First-principles data

Crystal, Space group, Case, Theory, Result
Zr2CSi, Pmmn, at 3 GPa, vdW-DF-cx, DOS near EF (about ±0.2 eV) 0.262 states/eV per atom
Au-Ag-Sn compound Au2AgSn3, "P-3m1, no. 164", on the lattice of Au2CuSn3, PBEsol, mean NN distance 2.726 Å; Ag-site bond length averaged over the 8 nearest neighbours 2.775 Å